Simulation summary

[RPBE on rescaled r2SCAN geometries] ruthenium [No. 194], substitutional-interstitial W-H pair (W on the Ru site), separated by 4.51 Å, 1 host atom adjacent to both, 6 Ru around H, 96-site supercell (remark: not checked against measurements): binding energy (positive if they attract) = 0.010 eV
[HSE06 + one-dimensional multiphonon theory] α-quartz silica [No. 154], P–P complex (P_Si–P_Si), spin state with total moment 1 μB for defect charge +1 and 0 μB for defect charge 0 (remark: one charge is never the lowest (negative U); one vibration describes it poorly; such values missed their lab check badly, and real capture can be far faster): direct multiphonon capture cross-section at 300 K (hole capture at charge 0) = 3.2e-20 cm², direct multiphonon capture cross-section at 150 K (hole capture at charge 0) = 1.1e-20 cm², direct multiphonon capture cross-section at 450 K (hole capture at charge 0) = 1e-19 cm², direct multiphonon capture coefficient at 300 K (hole capture at charge 0) = 1.8e-13 cm³/s, activation energy of the capture cross-section near 300 K (hole capture at charge 0) = 0.06 eV
[ωB97X-D3(BJ)] the reactant complex of the gas-phase protolysis PtCl2(CO)2 + (CH3)2NNH2 → Pt(CH3N(CH3)NH)Cl(CO)2 + HCl, singlet: Pt-Cl distance (bond that the reaction breaks) = 2.31 Å, Pt-Cl Mayer bond order (bond that the reaction breaks) = 0.76, H-N distance (bond that the reaction breaks) = 1.02 Å, H-N Mayer bond order (bond that the reaction breaks) = 0.98, Pt-N distance (bond that the reaction forms) = 2.78 Å, Pt-N Mayer bond order (bond that the reaction forms) = 0.00
[r2SCAN-D4/SMD//B3LYP-D4] aqueous cleavage of the Si-Si bond of SiH2(NH2)-SiH3 (a cluster model of silicon-rich nitride) by HF2⁻, 3 additional explicit water molecules, 1 M etchant, associative mechanism (remark: this method missed its lab check; the change with temperature is unreliable): log10 of the Eyring rate per bond in s⁻¹ (80 °C, 1 mol/L of etchant) = 6.1